Calculated properties

- Gd3Ga5O12 (Ia-3d): LDA spin moment of Gd 6.80 μB